Compound	Space group	Theory	Bulk elastic modulus [GPa]
FeMgRb₂H₆	#164	HSE06 hybrid DFT	23
In₂ScCu₃O₆	#12	DFT (PBEsol)	137
HgSbP	#156	DFT (PBEsol)	50
Fe12CoNi3	Pm-3m	r2SCAN meta-GGA	193
Co₃VZr₂	#166	DFT (PBEsol)	193
GaNaSe₂	#122	DFT (PBEsol)	28
SrPd2Al	R-3m	PET-OMat-S (machine-learned potential)	54
InAl₃Ti₆Hf₆	#42	PET-OMAD-S (machine-learned potential)	106
Ir2RhCo3	P3m1	r2SCAN meta-GGA	256
ZnCd3Hg2S4Se2	P1	PET-OMat-S (machine-learned potential)	50
InNiRh₂B	#123	HSE06 hybrid DFT	208
ZrYPSe	#160	PET-OMat-S (machine-learned potential)	93
CuScSe₂	#156	DFT (PBEsol)	80
VMoS₃Te	#156	rVV10	51
Zn₃HgCd₂Te₆	#157	Stillinger-Weber (force field)	48
ZnHgS₂	#8	DFT (PBEsol)	69